First-principles data

We ran LAK on r2SCAN geometries on the nearest metal to an H on metal at an O vacancy holding one H (charge -1; with two electrons trapped on metals) in non-crystalline In-Ga oxide of metal composition In:Ga = 3:1 (remark: such values missed their lab check; a learned potential made the glass; most sites may ionize in a larger cell; some sites aren't minima in HSE06; some sites include a lasting rearrangement of the glass; most sites are probably less stable than at charge +1) and found that its mean absolute ⁷¹Ga quadrupolar coupling constant C_Q over 7 sites where that atom is Ga is 16.4 MHz, its smallest magnitude of the ⁷¹Ga quadrupole coupling constant C_Q over 7 sites where the metal is Ga is 10.7 MHz, its upper end of the range of unsigned ⁷¹Ga quadrupole couplings C_Q at 7 such gallium sites is 22.9 MHz and its 1σ spread of the ⁷¹Ga NQCC (C_Q, absolute value) across 7 Ga-occupied sites is 4.1 MHz.
When a metal with a share of the trapped electrons at an O vacancy (charge 0) in non-crystalline Ga-Zn oxide of metal composition Ga:Zn = 5:1 is calculated with HSE06 on r2SCAN geometries (remark: such values missed their lab check; a learned potential made the glass; some sites include a lasting rearrangement of the glass), the mean absolute ⁷¹Ga quadrupolar coupling constant C_Q over 60 sites where that atom is Ga is 23.5 MHz, the smallest magnitude of the ⁷¹Ga quadrupole coupling constant C_Q over 60 sites where the metal is Ga is 10.8 MHz, the upper end of the range of unsigned ⁷¹Ga quadrupole couplings C_Q at 60 such gallium sites is 38.4 MHz, the 1σ spread of the ⁷¹Ga NQCC (C_Q, absolute value) across 60 Ga-occupied sites is 6.3 MHz, the site-averaged size of the nuclear quadrupole coupling constant C_Q of ⁷¹Ga over 50 sites with 3 O neighbors is 24.1 MHz and the site-averaged size of the nuclear quadrupole coupling constant C_Q of ⁷¹Ga over 10 sites with 4 O neighbors is 20.3 MHz.
When a metal with a share of the trapped electrons at an O vacancy holding one H (charge -1; with two electrons trapped on metals) in Ga$_2$O$_3$ in the amorphous phase is calculated with LAK on r2SCAN geometries (remark: such values missed their lab check; a learned potential made the glass; some sites aren't minima in HSE06; some sites include a lasting rearrangement of the glass), the mean absolute value of the quadrupole coupling C_Q of ⁷¹Ga at the 4 sites bonded to 3 O atoms and 1 H atoms is 29.4 MHz and the site-averaged size of the nuclear quadrupole coupling constant C_Q of ⁷¹Ga over 8 sites with 4 O neighbors is 24.5 MHz.
When the nearest metal to an H on metal at an O vacancy holding two H (charge 0) in amorphous InGaZnO4 of low density (4.75 g/cm³) is calculated with DFT-r2SCAN (remark: such values missed their lab check; a learned potential made the glass; some sites include a lasting rearrangement of the glass), the upper end of the range of unsigned ⁷¹Ga quadrupole couplings C_Q at 8 such gallium sites is 37.7 MHz and the 1σ spread of the ⁷¹Ga NQCC (C_Q, absolute value) across 8 Ga-occupied sites is 10.9 MHz.
We ran HSE06 on r2SCAN geometries on a metal with a share of the trapped electrons at an O vacancy holding one H (charge -1; with two electrons trapped on metals) in non-crystalline In-Ga oxide of metal composition In:Ga = 1:5 (remark: such values missed their lab check; a learned potential made the glass; some sites may ionize in a larger cell; some sites aren't minima in HSE06; some sites include a lasting rearrangement of the glass; most sites are probably less stable than at charge +1) and found that its site-averaged size of the nuclear quadrupole coupling constant C_Q of ⁷¹Ga over 6 sites with 4 O neighbors is 18.4 MHz.